Simulation summary

At the r²SCAN+rVV10 level, the etch step (*Ge)2(*SiCl)GeCl → the surface without it + GeCl2(g) (GeCl2 leaving, with its neighbour's Cl) on Si₀.₅Ge₀.₅(100) (2×1) reconstruction with one Cl on each atom of the dimers (site Ge initially bonded to Cl (2.16 Å), Ge (2.44 Å), Ge (2.45 Å) and Si (2.47 Å), 1.22 nm² cell) (remark: this method missed its lab check on barriers; for the first to leave a perfect terrace; no saddle was found; one random arrangement of the alloy) shows an energy barrier of 4.74 eV.